DFT results

| crystal | system | theory | remark | result |
|---|---|---|---|---|
| a-SiO2 (4.1 OH/nm²) | reaction O-H* + MoCl5 → O-MoCl4* + HCl at a full inhibitor layer of butylphosphonic acid (bound by BuPO3H2 + OH* → PC4H10O3* + H2O; 3.4 per nm²), less one molecule per cell,, 1.45 nm² cell, gas at 10 Pa | transition-state theory on optB88-vdW//r²SCAN+rVV10 | not checked against measurements; from a constrained structure, not a true saddle; one patch of a glass that a learned potential made; the slab has a lower form; with estimated vibrations | lg(k/s⁻¹) for the reaction starting from the adsorbed state, 400 °C -1.4 |
| amorphous Si3N4 with 4.3 NH2 and 4.3 NH per 100 Å² of surface | reaction Ru(chd)(CO)3 → RuC9H8O3(NH2)* (in which the surface's Si-N bond parts, with what it took from the surface in brackets; Ru(chd)(CO)3 = tricarbonyl(1,3-cyclohexadiene)ruthenium) at a full inhibitor layer of acetylacetone (enol) (bound by Hacac + NH2* → C5H7O2* + NH3; 3.4 per nm²), less one molecule per cell,, 1.16 nm² cell, gas at 10 Pa | transition-state theory on ωB97M-V//r²SCAN+rVV10 | not checked against measurements; a lower path may exist; its edge-sharing tetrahedra may be unusually reactive; one patch of a glass that a learned potential made; the slab has a lower form; with estimated vibrations | lg(k/s⁻¹) for the reaction starting from the adsorbed state, 250 °C -6.8 |
| bare Ru(0001) | reaction [C6H17N2Si]* + Ti(NMe2)4 → NMe2* + [C6H17N2Si]Ti(NMe2)3* (Ti(NMe2)4 = tetrakis(dimethylamido)titanium) at a full inhibitor layer of bis(dimethylamino)dimethylsilane (bound by SiMe2(NMe2)2 → SiC6H17N2* + ½ H2; 1.9 per nm²), 1.57 nm² cell, gas at 10 Pa | transition-state theory on rev-vdW-DF2//r²SCAN+rVV10 | not checked against measurements; from a constrained structure, not a true saddle; with estimated vibrations | lg(k/s⁻¹) for the reaction starting from the adsorbed state, 250 °C -21.0 |
| a-Al2O3 (7.2 OH/nm²) | reaction O-[C3H9Si]* + Ru(EtCp)2 → O-Ru(EtCp)* + [C3H9Si]EtCp (Ru(EtCp)2 = bis(ethylcyclopentadienyl)ruthenium) at a full inhibitor layer of (dimethylamino)trimethylsilane (bound by SiMe3(NMe2) + H* → SiC3H9* + C2H7N; 2.7 per nm²), less one molecule per cell,, 1.11 nm² cell, gas at 10 Pa | transition-state theory on rev-vdW-DF2//r²SCAN+rVV10 | not checked against measurements; one patch of a glass that a learned potential made; the slab has a lower form; with estimated vibrations | lg(k/s⁻¹) for the reaction starting from the adsorbed state, 250 °C -22.1 |
| clean tungsten (110) surface | reaction Ru(EtCp)2 → Ru(EtCp)* + EtCp* (Ru(EtCp)2 = bis(ethylcyclopentadienyl)ruthenium) at a full inhibitor layer of butanethiol (bound by BuSH → C4H9* + S* + ½ H2; 2.7 per nm²), 1.48 nm² cell, gas at 10 Pa | transition-state theory on rev-vdW-DF2//r²SCAN+rVV10 | not checked against measurements; a structure isn't fully relaxed; from a constrained structure, not a true saddle; the inhibitors move aside, over an unknown barrier; with estimated vibrations | lg(k/s⁻¹) for the reaction starting from the adsorbed state, 250 °C -24.8 |
| amorphous HfO2 with 6.7 OH per nm² | reaction [C6H5S]* + HfCp(NMe2)3 → NMe2* + [C6H5S]Hf(C5H5)(NMe2)2 (HfCp(NMe2)3 = (cyclopentadienyl)tris(dimethylamido)hafnium) at a full inhibitor layer of benzenethiol (bound by PhSH + OH* → C6H5S* + H2O; 4.2 per nm²), less one molecule per cell,, 1.19 nm² cell, gas at 10 Pa | transition-state theory on rev-vdW-DF2//r²SCAN+rVV10 | not checked against measurements; from a constrained structure, not a true saddle; one patch of a glass that a learned potential made; with estimated vibrations | lg(k/s⁻¹) for the reaction starting from the adsorbed state, 250 °C -8.0 |
| amorphous Ta2O5 with 4.7 OH per nm² | reaction Hf(NO3)4 → Hf(NO3)3* + NO3* (with one of the surface's OH pulled off it and onto the Hf), 1.27 nm² cell, gas at 10 Pa | transition-state theory on optB88-vdW//r²SCAN+rVV10 | r2SCAN+rVV10 missed its lab check on sticking probabilities; one patch of a glass that a learned potential made; the slab has a lower form; with estimated vibrations | lg(k/s⁻¹) for the reaction starting from the adsorbed state, 250 °C 0.6 |
| clean molybdenum (110) surface | reaction MoCl5 → MoCl4* + Cl* at a full inhibitor layer of butylamine (bound by BuNH2 → C4H10N* + ½ H2; 5.9 per nm²), less one molecule per cell,, 1.54 nm² cell, gas at 10 Pa | transition-state theory on optB88-vdW//r²SCAN+rVV10 | not checked against measurements; from a constrained structure, not a true saddle; the adsorbed precursor is ionized, so this holds only at about one per cell; the rate leaves out the wait in a deeper state, so may be far too fast; the top may be a constrained point on the way into the layer; with estimated vibrations | lg(k/s⁻¹) for the reaction starting from the adsorbed state, 400 °C 6.3 |
| bare Cu(111) | reaction Ru(tmm)(CO)3 → Ru(CO)3* + tmm* (Ru(tmm)(CO)3 = tricarbonyl(trimethylenemethane)ruthenium) at a full inhibitor layer of benzotriazole (bound by benzotriazole → C6H4N3* + ½ H2; 4.7 per nm²), 1.48 nm² cell, gas at 10 Pa | transition-state theory on rev-vdW-DF2//r²SCAN+rVV10 | not checked against measurements; a surface atom is drawn up, over an unknown barrier; from a constrained structure, not a true saddle; its electronic state is in doubt; with estimated vibrations | lg(k/s⁻¹) for the reaction starting from the adsorbed state, 250 °C -21.9 |
| Cu2O(100) with bridging OH at an areal density of 5.6/nm², standing in for copper's native oxide | reaction O-[C3H9Si]* + MoCl5 → O-MoCl4* + [C3H9Si]Cl at a full inhibitor layer of (dimethylamino)trimethylsilane (bound by SiMe3(NMe2) + H* → SiC3H9* + C2H7N; 2.8 per nm²), less one molecule per cell,, 1.43 nm² cell, gas at 10 Pa | transition-state theory on HSE06-D3(BJ)//r²SCAN+rVV10 | not checked against measurements; an unconfirmed saddle; its electronic state is in doubt; with estimated vibrations | lg(k/s⁻¹) for the reaction starting from the adsorbed state, 400 °C -5.1 |